GdOCl [P4/nmm], +3% uniaxial strain along [001] by HSE06 hybrid DFT => net magnetic moment 2.33 μB/atom
monoclinic K4IrS4 [C2/m, no. 12] by r2SCAN meta-GGA (remark: not the ground state) => net magnetic moment 0.33 μB/atom
FeCl3 (ferric chloride), two-dimensional crystal by r2SCAN meta-GGA (remark: not the ground state) => net magnetic moment 1.25 μB/atom
BaSrFe2O6 [P4/mmm], spins 120° spiral by WC (remark: doubtful) => net magnetic moment 0.00 μB/atom
U3RuRh2Sn3 [P-6], +1.5% biaxial strain in the (0001) plane, other dimensions held by DFT (PBEsol) => net magnetic moment 0.62 μB/atom
TaNiCo4 [F-43m] by r2SCAN meta-GGA => net magnetic moment 1.04 μB/atom
orthorhombic MnAu5 [Pmmn, no. 59], +2.4% (100) biaxial strain by r2SCAN meta-GGA => net magnetic moment 0.74 μB/atom
cubic Laves phase NpRu2 by r2SCAN+SOC (remark: doubtful) => net magnetic moment 0.75 μB/atom
tetragonal SrFe2Se4 [I4/m, no. 87], +2.4% (001) biaxial strain by PBEsol+SOC => net magnetic moment 0.19 μB/atom
tetragonal Ca2CrO4 [I4/mmm, no. 139] by WC => net magnetic moment 0.28 μB/atom
gupeiite (triiron silicide) by rVV10 => net magnetic moment 1.22 μB/atom; vs observed: saturation moment per atom = 1.15 μB (D0_3, polycrystal, 300 K, MPMS magnetometry)
UPb [I41/amd] by LDA (VWN) => net magnetic moment 1.33 μB/atom
MgAgAs-type ErNiSb by r2SCAN meta-GGA => net magnetic moment 1.00 μB/atom
tetragonal Ti2Mn2Pt2AlGe [P-4m2, no. 115] by DFT (PBEsol) => net magnetic moment 0.09 μB/atom
rhombohedral VMn3Se6 [R-3, no. 148], biaxially strained by +1.6% in the (0001) plane, cell otherwise fixed by DFT (PBEsol) => net magnetic moment 0.99 μB/atom
tetragonal URh2Si2 [I4/mmm, no. 139] by optB86b-vdW => net magnetic moment 0.00 μB/atom
tetragonal Hf2Ir2CoNiAl2 [P-4m2, no. 115], under uniaxial strain of +2% in the [100] direction, other dimensions fixed by r2SCAN meta-GGA => net magnetic moment 0.15 μB/atom
tetragonal MgFeSn [P4/nmm, no. 129], moments alternating up-down-up-down by PBEsol+SOC => net magnetic moment 0.00 μB/atom
tetragonal Fe2B (diiron boride) [I4/mcm, no. 140], spiral order, spins rotating in 120° steps by r2SCAN meta-GGA => net magnetic moment 0.00 μB/atom; vs observed: Fe2B (I4/mcm): saturation moment per atom = 1.27 μB (extrapolated to 0 K)
monoclinic TiPtCo2 [P21/m, no. 11] by BEEF-vdW => net magnetic moment 0.53 μB/atom
cubic Mn2CoMg [F-43m, no. 216], using the Mn2CoAl cell parameters by r2SCAN meta-GGA => net magnetic moment 1.96 μB/atom
orthorhombic CoPt2AgAl4 [Pmmm, no. 47] by HSE06 hybrid DFT (remark: doubtful: it relaxed to a cell whose proportions differ from the given one's by over 8%) => net magnetic moment 0.20 μB/atom
La2FeAlO6 [C2/m], +2% biaxial strain in the (001) plane by DFT (PBEsol) => net magnetic moment 0.50 μB/atom
Ti4NbCo5 [P4/mmm], at 4 GPa by r2SCAN meta-GGA (remark: doubtful) => net magnetic moment 0.45 μB/atom
trigonal TiW3C2N2 [P3m1, no. 156] by HSE06 hybrid DFT => net magnetic moment 0.10 μB/atom
tetragonal FeCo4In5 [P4/mmm, no. 123] by DFT (PBEsol) => net magnetic moment 0.33 μB/atom
cubic ZrCoPtAl [F-43m, no. 216] by WC => net magnetic moment 0.38 μB/atom
cubic FeIr3 [Pm-3m, no. 221], using the UIr3 cell parameters by DFT-LDA => net magnetic moment 0.85 μB/atom
tetragonal Sc2CoPb [P4/mmm, no. 123] by DFT (PBEsol) (remark: doubtful) => net magnetic moment 0.12 μB/atom
rhombohedral Ba3Cr2O8 (barium chromate(V)) [R-3m, no. 166], +2.25% (10-10) biaxial strain by DFT-LDA => net magnetic moment 0.15 μB/atom
CrPt2Cd [P4/mmm], on the lattice of CrPt2Ag by r2SCAN meta-GGA => net magnetic moment 0.00 μB/atom
NbTiMoO6 [P3m1] by rVV10 (remark: doubtful) => net magnetic moment 0.07 μB/atom